bare Ru(0001), N atom (in C6H18N3Si; bonded to 2 C and Si) of reacted SiH(NMe2)3 (split into C6H18N3Si (on Ru) and H (on Ru)), coverage 0.99 per nm² by r²SCAN ΔSCF on r²SCAN+rVV10 geometries (remark: not checked against measurements; other products may be lower; the hole is probably overscreened in this small cell) → ΔBE(N 1s) vs. N bonded to 2 C and Si in SiH(NMe2)3(g) (adsorbate-free surface work function added) -0.27 eV, final-state (screening) part of the N 1s shift (relative to N bonded to 2 C and Si in gaseous SiH(NMe2)3, after adding the adsorbate-free surface's work function) -1.84 eV
elementary step *H2 → 2 *H on Ir(111) in the presence of 1.2 adsorbed EtCp per nm², 1.61 nm² cell by rev-vdW-DF2 (remark: not checked against measurements) → ΔrE for separately adsorbed species -0.60 eV
amorphous In-Ga-Zn-O (In:Ga:Zn = 2:1:1), O atom (bonded to 2 In and 2 Ga; 3.13 Å from the defect) at an O vacancy (charge +2; the missing O was bonded to 2 In, 1 Ga and 1 Zn; nearest metals In at 2.1 Å, Zn at 2.4 Å, Ga at 2.4 Å, In at 2.7 Å and In at 3.5 Å) by LAK on r²SCAN geometries (remark: such values missed their lab check; a learned potential made the glass; the structure isn't a minimum in HSE06) → electric quadrupole coupling constant C_Q of the O-17 nucleus 3.28 MHz
the gas-phase reaction HfCp2Cl2 + NH3 → HfCpCl2(NH2) + CpH by r²SCAN-D4//PBE0-D3(BJ) (remark: not checked against measurements; the barrier from the reactants' complex may be much higher) → HTS − ΣH(separated reactants) at 298 K, one step 106.6 kJ/mol